Q: What does r2SCAN with semicore states give for an O atom (bonded to 2 In, 1 Ga and 1 Zn at 1.92 to 2.18 Å) in non-crystalline In–Ga–Zn oxide with [In]:[Ga]:[Zn] = 1:2:1 (defect-free, melt-quenched sample 7) (remark: such values missed their lab check; a learned potential made the glass; the sign means little, as η is near 1)?
A: The quadrupole coupling C_Q of ¹⁷O is -1.66 MHz.

Q: What does r2SCAN give for wurtzite GaN with 25% Zn and 25% Sn on the cation sublattice (fully relaxed, single Ga$_{24}$Zn$_{12}$Sn$_{12}$N$_{48}$ SQS) (remark: the same calculation in r2SCAN+rVV10 missed its lab check; the gap is narrow, which makes responses unsure)?
A: The optical permittivity perpendicular to c is 6.96 and the optical permittivity along c is 7.31.

Q: What does r2SCAN+rVV10 give for polar orthorhombic (Pca21) Hf0.5Zr0.5O2 with Sc on 6.25% of the cation sites and H on 3.12% of the anion sites (stress-free, one quasi-random Hf15Zr15Sc2O62H2 cell, lowest unconstrained path found for polarization reversal in 32 formula units) (remark: not checked against measurements)?
A: The switching barrier is 49.1 meV per formula unit.

Q: What does RPBE at r2SCAN's lattice give for C on As's site next to interstitial H in cubic BAs (F-43m) (charge 0, C3v symmetry, local vibrational mode: the highest of 9, mainly a stretch of C-H) (remark: rough, as the stretch pulls hard on its neighbours)?
A: The harmonic wavenumber (64-site cell, one k-point) is 1881 cm-1.